Calculated properties

[DFT (r2SCAN)] InGa4P4As (Cm), (010) surface, 3.9 Å film: E_vac − E_CBM = 3.6 eV
[WC] CaHgI2 (11-20) surface (R-3m), film thickness 15.4 Å: E_vac − E_CBM = 2.1 eV
[DFT-LDA] ZnSnSbBi, (11-20)-oriented slab, thickness: approx. 9 Å, indexing: ordered cell, substitution: As for outermost Bi: E_vac − E_CBM = 4.6 eV
[DFT (PBEsol)] SnO2 (100) surface (Pnma), film thickness 9.2 Å: E_vac − E_CBM = 6.6 eV [measured: SnO2 (P42/mnm): electron affinity = 4.8 eV]
[rVV10] CdClI (P21/m), sheet, 3 layers: E_vac − E_CBM = 4.3 eV
[HISS] Sr2MnTeO6 (100) surface (I4/m), film thickness 11.2 Å (remark: not the ground state): E_vac − E_CBM = 4.4 eV
[HISS] ordered Ga0.5Al0.5As0.5Sb0.5 (100) surface (Pmm2), film thickness 10.5 Å: E_vac − E_CBM = 4.1 eV
[DFT (r2SCAN)] LuScO3 (001) surface (Pnma), film thickness 10.6 Å: E_vac − E_CBM = 2.0 eV
[HSE03] SiTe2 (P21/c), sheet, 2 layers: E_vac − E_CBM = 3.7 eV
[hybrid DFT (HSE06)] PbZnTe2, neutral Pb monovacancy (V_Pb) in a sheet, 36-atom supercell: E_vac − E_CBM = 5.4 eV
[GAM] Y2OS2 (P21/c), (001) surface, 6.7 Å film: E_vac − E_CBM = 3.4 eV
[HISS] WVO4 (001) surface (P-421m), film thickness 11.1 Å (remark: doubtful): E_vac − E_CBM = 5.4 eV
[hybrid DFT (HSE06)] GaTaO4 (100) surface (C2/m), film thickness 6.0 Å: E_vac − E_CBM = 2.5 eV
[r2SCAN+SOC] TlCuS (P4/nmm), two-dimensional (2D) nanosheet, 2-layer: E_vac − E_CBM = 2.8 eV
[HSE12] ordered HgSe0.5Te0.5 (100) surface (Pmn21), film thickness 9.0 Å: E_vac − E_CBM = 4.2 eV
[HSE06+D3] SnSSe (C2/m), sheet, 1 layer: E_vac − E_CBM = 5.1 eV
[HISS+SOC] Mg2HfO4 (100) surface (C2/m), film thickness 15.8 Å: E_vac − E_CBM = 1.6 eV
[DFT-LDA] ordered AlP0.4Sb0.6 (100) surface (Imm2), film thickness 8.3 Å: E_vac − E_CBM = 4.2 eV
[DFT (PBEsol)] Sr2RuH6 (Fm-3m), (110) surface, 10.6 Å film: E_vac − E_CBM = 2.0 eV
[DFT-LDA] Y2SSe2 (Immm), (010) surface, 5.6 Å film: E_vac − E_CBM = 4.3 eV
[HSE06+D3] Sn3Ge2S2Se8 (Cm), sheet, 1 layer (remark: doubtful): E_vac − E_CBM = 5.3 eV
[rev-vdW-DF2] WMoS3Te (Pm), sheet, 2 layers: E_vac − E_CBM = 4.9 eV
[DFT (r2SCAN)] FrNaH2 (P4/nmm), (100) surface, 18.0 Å film: E_vac − E_CBM = 0.8 eV
[DFT (r2SCAN)] SrH2PbO2Br2 (010) surface (Cm), film thickness 8.1 Å: E_vac − E_CBM = 2.1 eV